Calculated properties

1. CsLuScThTe₂ in No. 99, (001) surface plane, alternate slab termination: DFT-r2SCAN specific surface energy 0.48 J/m2
2. InGa3Te4 in Pm: DFT-HSE06 calculated minimum direct energy gap 1.60 eV, calculated band gap including spin-orbit coupling 1.52 eV
3. Hf₃CoIrCuInSb₂ in No. 156, (112̄1) surface plane, spin-restricted: DFT-r2SCAN (remark: may be polar) specific surface energy 1.92 J/m2
4. Al₂SbAs in No. 160: r2SCAN+rVV10 heat of formation -0.38 eV atom⁻¹
5. GaAs₃O₆ in No. 159, N dopant on an O site: the study of a defect (r2SCAN+rVV10, along one configuration coordinate) (remark: relaxed again to an a axis 7% shorter than its try's) RT width of the acceptor PL band 0.57 eV, Huang-Rhys factor of the defect 10.6
6. Na2HI in P4/nmm: r2SCAN+rVV10 calculated density 3.14 g cm⁻³, decomposition energy ΔE_d (compound minus competing phases) 17 meV per atom, cohesive energy (E_coh) 2.38 eV atom⁻¹
7. Cs₉SbTe₃ in No. 221: r2SCAN+rVV10 bulk modulus B 12 GPa
8. spinel Sn₃N₄ in No. 227: DFT-r2SCAN calculated density 7.41 g cm⁻³, decomposition energy ΔE_d (compound minus competing phases) 96 meV per atom, cohesive energy (E_coh) 4.02 eV atom⁻¹; vs experiment: density = 7.42 g/cm³ (γ, spinel)
9. NiTiF₈ in No. 12: r2SCAN+rVV10 heat of formation -2.56 eV atom⁻¹
10. Ba₃HgMn₂(SO₄)₆ in No. 149: r2SCAN+U calculated density 4.14 g cm⁻³, decomposition energy ΔE_d (compound minus competing phases) 28 meV per atom
11. Cs₂AgVTeS₃ in No. 9: r2SCAN+rVV10 bulk modulus B 16 GPa
12. BaAc₅Te₈ in No. 82: r2SCAN+rVV10 heat of formation -1.94 eV atom⁻¹
13. Sr₅Te₂S₃ in No. 164: DFT-HSE06 calculated minimum direct energy gap 2.82 eV, calculated band gap including spin-orbit coupling 1.87 eV
14. Sr3Al3TaSi2O14 in P321: DFT-HSE06 (remark: without LO-TO splitting) maximum zone-center phonon frequency (no LO-TO splitting) 1008 cm^-1
15. Sr₂CoO₄ in No. 139, (001) surface plane: DFT-r2SCAN E_vac − E_F 3.12 eV
16. ZrCoSi in No. 62: DFT-r2SCAN heat of formation -0.81 eV atom⁻¹